First-principles data

crystal  space group  method  elastic tensor component C44 [GPa]  Poisson's ratio νH in the Hill approximation  longitudinal wave velocity of the polycrystalline aggregate [km/s]  transverse elastic wave velocity in the polycrystal [km/s]  ΘD (elastic) [K]
As2CuSr2Zn  P-6m2  PET-MAD-S 1.6 (machine-learned potential)  32.99  0.232  4.232  2.501  288.8